Crystal; Space group; Method; Remark; Largest local moment [Bohr magnetons]; Magnetization [T]
Ca7Sn16TaO32; P1; r²SCANh; the magnetic order is undecided; 0.26; 0.01
Li24CoNb7O32; Cm; HSEsol; the magnetic order is undecided; 1.54; 0.04